{"compound": "CoNiCu5", "space_group": "C2/c", "method": "HISS", "magnetic moment [μB per atom]": 0.41}
{"compound": "FeCoSi", "space_group": "Pnma", "method": "HSE", "magnetic moment [μB per atom]": 1.26}
{"compound": "CoPd3", "space_group": "I4/mmm", "system": "(100) surface plane, 5.7 Å film", "method": "GGA-PBEsol", "magnetic moment [μB per atom]": 0.78}
{"compound": "Rh4Ni3Ge", "space_group": "I4/mmm", "method": "PBEsol+SOC", "magnetic moment [μB per atom]": 0.14}
{"compound": "Co5BSi2", "space_group": "I4/mcm", "system": "(101) surface plane, 3.8 Å film", "method": "GGA-PBEsol", "magnetic moment [μB per atom]": 0.59}
{"compound": "BaSrUNiO6", "space_group": "F-43m", "method": "GGA-PBEsol", "remark": "doubtful", "magnetic moment [μB per atom]": 0.20}
{"compound": "trivanadium tetrasulfide", "space_group": "C2/m", "system": "(110) surface plane, 6.1 Å film", "method": "PBEsol+SOC", "remark": "not the ground state", "magnetic moment [μB per atom]": 0.25}
{"compound": "Ti2Pd2Sn", "space_group": "R-3m", "system": "(0001) surface, 14.2 Å film", "method": "WC", "magnetic moment [μB per atom]": 0.17}
{"compound": "Mn2IrCo2CuAl2", "space_group": "P-4m2", "method": "GGA-PBEsol", "magnetic moment [μB per atom]": 1.00}
{"compound": "MgMnP", "space_group": "P4/nmm", "system": "(100) surface, 7.4 Å film", "method": "HSEsol", "magnetic moment [μB per atom]": 1.25}
{"compound": "alpha-manganese sulfate", "method": "BLYP+U", "magnetic moment [μB per atom]": 0.83}
{"compound": "Cr4SnS8", "space_group": "F-43m", "method": "HSE", "magnetic moment [μB per atom]": 0.92}